compound & space group & case & method & remark & result \\
\hline
Cl on the Al site at the coincidence interface between RuAl(110) and Ti-terminated TiN(111) & - & A = 1.64 nm² per solute, coincidence lattice of 13:21 surface meshes, azimuthal rotation 11.3°, TiN strained by 1.7% and -1.2% & DFT-r2SCAN & not checked against measurements; an idealized interface, with no sites tried inside the TiN; a lower, rearranged form isn't counted; the conductor would break within itself first & surface segregation energy from a substitutional site in bulk RuAl to the TiN fracture surface (negative if favorable) -5.07 eV \\
SiMe3(NMe2) adsorbed on amorphous SiO2 with 4.1 Si-CH3 per nm² & - & intact molecule, surface coverage 0.69 nm^-2 & ωB97M-V//r²SCAN+rVV10 & not checked against measurements; one small patch, and a learned potential made the glass & E_ads (negative for stable adsorption) -0.68 eV \\
amorphous HfO2 with 6.7 OH per nm² & - & WCl5 adsorbed, 1.19 nm² cell & HSE06-D3(BJ)//r²SCAN+rVV10 & not checked against measurements; includes a rearrangement of the surface; one patch of a glass that a learned potential made & adsorption energy of the intact molecule, negative when bound -3.24 eV \\
bixbyite In2O3 & - & hydrogen–nitrogen defect pair (H_i–N_O), charge 0, atom: In with 5 O at 2.14 to 2.28 Å and 1 N at 2.20 Å, 2.2 Å from the defect & r²SCAN ΔSCF & such values missed their lab check, which had only other elements & In 3d core-level shift relative to the same site in the perfect crystal -0.19 eV; In 3d core-level binding energy shift relative to the average over In sites in the perfect crystal -0.18 eV; In 3d BE shift due to initial-state effects, relative to the same lattice site in the pristine bulk -0.13 eV; screening contribution to the In 3d binding-energy shift with respect to the corresponding site in the pristine crystal -0.06 eV \\
the gas-phase dissociative electron attachment e⁻ + HfCl2(OtBu) → HfCl2⁻ + OtBu & - & - & B2GP-PLYP-D3(BJ)//ωB97X-D3(BJ) & not checked against measurements & thermodynamic energy threshold E_thr at 0 K 4.21 eV \\
free-standing (-111) slab of monoclinic (P21/c) ZrO2 with 5 cation layers & - & relaxed in-plane lattice parameters, as-cut surface areas, clean surfaces & r²SCAN+rVV10 & not checked against measurements & average cation Bader charge in cation layer 1 from the surface (averaged over both surfaces) 2.64 e; average cation Bader charge in cation layer 2 from the surface (averaged over both surfaces) 2.67 e; average cation Bader charge in cation layer 3 from the surface (averaged over both surfaces) 2.67 e \\
3C-SiC & F-43m, #216 & strontium at the silicon position & DFT-HSE06 & a charge may not be stable & (1-/2-) thermodynamic transition level above the valence band edge 2.05 eV; (1-/2-) thermodynamic transition level below the conduction band edge 0.17 eV \\
hydroxylated wurtzite ZnO(0001), with 5.6 bridging OH per nm² & - & reaction O-H* + MoO2Cl2 → O-MoO2Cl* + HCl (first ligand exchange), 1.08 nm² cell & HSE06-D3(BJ)//r²SCAN+rVV10 & not checked against measurements; the polar slab has an unscreened field & ΔE_rxn from the separated reactants to the separated products -1.78 eV; energy of the separated products relative to the separated reactants, at the best site found -2.19 eV; reaction energy ΔE, separated reactants → adsorbed products (before desorption) -2.12 eV; E_des of the gaseous product 0.35 eV \\